Calculated properties

Within revTPSS, tetragonal intermetallic Ta₄Mo₃ [#139] (-1% uniaxial strain along [100]) is found to have a DOS within ~0.2 eV of E_F of 0.806 states/eV per atom, an E_strained − E_unstrained of 1.194 meV/atom and a stress along the uniaxial loading direction (positive for tension) of -2.426 GPa. orthorhombic intermetallic Ca₄RhAl₃ [#25] (on the lattice of Ca4RhGa3) was studied in AM05, where its DOS within ~0.2 eV of E_F equals 0.623 states/eV per atom. tetragonal intermetallic MgZrZn [#129] was studied in mTASK, where its DOS within ~0.2 eV of E_F equals 0.447 states/eV per atom. trigonal AlGa₃AsSb₃ [#156] (+2% biaxial strain in the (0001) plane) was studied in MS-PBEl, where its DOS within ~0.2 eV of E_F equals 0.039 states/eV per atom. Co3Pt2Cu [C2/m] (-2.25% biaxial strain in the (001) plane, other dimensions held) was studied in GGA-PBEsol, where its DOS within ~0.2 eV of E_F equals 0.816 states/eV per atom, its spin polarisation near the Fermi level equals -57.65 %, its maximum site-projected spin moment equals 1.752 μB, its E_strained − E_unstrained equals 23.45 meV/atom and its avg. in-plane stress (+ = tension) equals -14.16 GPa. rhombohedral intermetallic Pt₂NiTi₃ [#160] was studied in optB86b-vdW, where its DOS within ~0.2 eV of E_F equals 1.097 states/eV per atom. orthorhombic intermetallic Mn₅Ga [#65] (+0.5% biaxial strain in the (001) plane) was studied in GGA-PBEsol, where its DOS within ~0.2 eV of E_F equals 0.988 states/eV per atom, its spin polarisation near the Fermi level equals 37.05 %, its maximum site-projected spin moment equals 2.661 μB, its E_strained − E_unstrained equals 0.647 meV/atom and its avg. in-plane stress (+ = tension) equals 1.834 GPa. MoCu3S4 [P-43m] was studied in PBEsol+SOC, where its DOS within ~0.2 eV of E_F equals 0.699 states/eV per atom, its maximum site-projected spin moment equals 0.502 μB and its maximum absolute m_orb over all atomic sites equals 0.045 μB. Ti2Mo2C3N [R-3m] (on the lattice of Ti2Cr2C3N) was studied in GGA-PBEsol, where its DOS within ~0.2 eV of E_F equals 0.298 states/eV per atom. Within HISS, tetragonal intermetallic MnFe₅Tl₄ [#123] (remark: doubtful: it relaxed to a cell whose proportions differ from the given one's by over 8%) is found to have a DOS within ~0.2 eV of E_F of 0.274 states/eV per atom, a spin polarisation near the Fermi level of -21.17 % and a maximum site-projected spin moment of 4.270 μB. tetragonal intermetallic ScHfPb [#129] was studied in v2-sregTM, where its DOS within ~0.2 eV of E_F equals 0.613 states/eV per atom. monoclinic nickel telluride Ni₃Te₄ [#12] (at 4.5 GPa) was studied in GGA-PBEsol, where its DOS within ~0.2 eV of E_F equals 0.537 states/eV per atom. hexagonal barium mercury germanide BaHgGe [#194] (on the lattice of BaHgSn) was studied in PBEsol+D3(BJ) (remark: doubtful), where its DOS within ~0.2 eV of E_F equals 0.141 states/eV per atom. Within r²SCAN, trigonal yttrium zinc oxide YZn₂O₆ [#162] (on the lattice of YMn2O6) (remark: doubtful: the cells may be in different spin or electronic states, so their differences needn't come from the stated change) is found to have a DOS within ~0.2 eV of E_F of 1.186 states/eV per atom. Within r²SCAN, monoclinic Co₂SiGe [#8] (+1.6% uniaxial strain along [001]) is found to have a DOS within ~0.2 eV of E_F of 0.504 states/eV per atom, an E_strained − E_unstrained of 2.743 meV/atom and a stress along the uniaxial loading direction (positive for tension) of 4.505 GPa. L12 Pt₃In (-1.6% uniaxial strain along [110]) was studied in DFT-LDA, where its DOS within ~0.2 eV of E_F equals 0.725 states/eV per atom, its average Fermi velocity equals 4.048 10⁵ m/s, its E_strained − E_unstrained equals 3.140 meV/atom and its stress along the uniaxial loading direction (positive for tension) equals -4.114 GPa. rhombohedral Au₂Ga₂S₃Se [#160] was studied in rev-vdW-DF2, where its DOS within ~0.2 eV of E_F equals 0.329 states/eV per atom. Within r²SCAN, orthorhombic intermetallic Mn₂FeSn₃ [#65] is found to have a DOS within ~0.2 eV of E_F of 0.587 states/eV per atom, a spin polarisation near the Fermi level of -9.51 % and a maximum site-projected spin moment of 3.438 μB. CoPtNi2Si4 [I4mm] (-1.2% biaxial strain in the (001) plane) was studied in r2SCAN+rVV10+SOC, where its DOS within ~0.2 eV of E_F equals 0.287 states/eV per atom, its E_strained − E_unstrained equals 3.706 meV/atom and its avg. in-plane stress (+ = tension) equals -4.220 GPa. trigonal intermetallic Co₂NiAg₃ [#156] was studied in MGGAC, where its DOS within ~0.2 eV of E_F equals 0.667 states/eV per atom, its spin polarisation near the Fermi level equals -59.66 % and its maximum site-projected spin moment equals 2.023 μB. cubic intermetallic HfFe₄Co [#216] was studied in r²SCAN, where its DOS within ~0.2 eV of E_F equals 0.812 states/eV per atom, its spin polarisation near the Fermi level equals -60.77 %, its G_Hill equals 52.96 GPa, its E_Hill equals 143.9 GPa, its elastic stiffness c11 equals 234.1 GPa and its elastic stiffness c12 equals 136.8 GPa. tetragonal barium lanthanum titanium oxide BaLaTi₂O₆ [#123] (at 20 GPa) was studied in SCAN, where its DOS within ~0.2 eV of E_F equals 0.239 states/eV per atom. rhombohedral GeSi₇ [#166] was studied in r²SCAN, where its DOS within ~0.2 eV of E_F equals 0.415 states/eV per atom. ScSi2 [Cmcm] was studied in rSCAN, where its DOS within ~0.2 eV of E_F equals 0.363 states/eV per atom.